TiO2 (anatase, 16 f.u.) with 2 of the Ti sites occupied by Nd and 1 of the O sites vacant, lowest-energy configuration found, relaxed to zero stress, space group P1, parent anatase axes with a ≤ b, single domain at 0 K and constant strain | LDA (remark: the same calculation in r2SCAN+rVV10 missed its lab check; a very soft mode makes the permittivity uncertain along one axis; functionals disagree over twofold along one direction; the cell is polar, so this may be a frozen ferroelectric's response) | avg. static dielectric constant κ: 59.8 | static εr (E ∥ a): 31.8 | total (electronic + ionic) dielectric constant along b: 125 | static εr along c: 22.2
La–Si co-doped polar o-phase Hf0.5Zr0.5O2 (Pca2_1) with La on 6.25% and Si on 3.12% of cation sites, compensated by vacancies on 1.56% of O sites, no applied stress, one SQS realization with cell contents Zr15Hf14La2SiO63 | GGA-PBEsol | εr^S (static, mean): 25.7 | static dielectric constant along the long a axis at fixed strain: 22.1 | constant-strain static dielectric constant, b-axis component: 27.7 | clamped static relative permittivity along the polar axis c: 27.4
Ce-doped rutile TiO2 (3 Ce replacing Ti in 8 formula units), one quasi-random cell, stress-free, space group C2, the ideal rutile cell's axes a ≤ b, single domain at 0 K and fixed strain | r2SCAN+rVV10 with PBEsol's Born charges and ε∞ (remark: this method missed its lab check; the cell is polar, so this may be a frozen ferroelectric's response; undoped rutile TiO2 comes out much too soft) | avg. static dielectric constant κ: 45.5 | static εr (E ∥ a): 40.7 | total (electronic + ionic) dielectric constant along b: 40.7 | static εr along c: 55.1
P21/c-phase Hf0.5Zr0.5O2 with 6.25% of the cation sites taken by Gd and 3.12% of the anion sites taken by F, no applied stress, one SQS realization with cell contents Hf15Zr15Gd2O62F2 | GGA-PBEsol | εr^S (static, mean): 19.2 | ε_min^S (static, smallest principal value): 16.0 | intermediate principal component of the static permittivity tensor (clamped): 19.8 | maximum principal value of the clamped static dielectric tensor (constant strain): 21.6
perovskite NaTaO3, (001) film at -2% biaxial strain, space group Pnma, pseudocubic axes a ≤ b, single domain at 0 K and fixed strain | GGA-PBEsol (remark: the same calculation in r2SCAN+rVV10 missed its lab check; a very soft mode makes the permittivity uncertain normal to the film; functionals disagree over twofold along one direction; the soft mode is very sensitive to the pseudopotentials) | avg. static dielectric constant κ: 1370 | static εr perpendicular to the film surface: 3960 | static εr (E ∥ a): 79.5 | total (electronic + ionic) dielectric constant along b: 79.5 | static εr along c: 3960
polar orthorhombic (Pca21) HfO2 with Y on 6.25% of the cation sites and compensating vacancies on 1.56% of the O sites, (001) film at +2% biaxial strain, one quasi-random Hf30Y2O63 cell | r²SCAN (remark: not checked against measurements) | εr^S (static, mean): 24.5 | static dielectric constant perpendicular to the film plane at constant strain: 25.5 | mean electronic dielectric constant: 4.62 | static dielectric constant along the long a axis at fixed strain: 20.4 | constant-strain static dielectric constant, b-axis component: 27.6 | clamped static relative permittivity along the polar axis c: 25.5
P21/c-phase HfO2 with 6.25% of the cation sites taken by V and 3.12% of the anion sites taken by N, no applied stress, one SQS realization with cell contents Hf30V2O62N2 | r2SCAN+rVV10 | εr^S (static, mean): 18.3 | ε_min^S (static, smallest principal value): 15.5 | intermediate principal component of the static permittivity tensor (clamped): 19.5 | maximum principal value of the clamped static dielectric tensor (constant strain): 19.8
monoclinic P21/c ZrO2 with 6.25% cation-site Al doping and 1.56% of O sites vacant for charge compensation, polar-phase (001) in-plane lattice, ε∥ = +2%, this phase in its lowest-energy epitaxial orientation, single quasirandom Zr30Al2O63 supercell | r²SCAN (remark: not checked against measurements) | εr^S (static, mean): 19.4 | static permittivity normal to the film at fixed strain, with its long axis in the film's plane and its twofold axis in the film's plane: 21.8 | mean electronic dielectric constant: 4.71 | ε_min^S (static, smallest principal value): 16.6 | intermediate principal component of the static permittivity tensor (clamped): 19.7 | maximum principal value of the clamped static dielectric tensor (constant strain): 22.1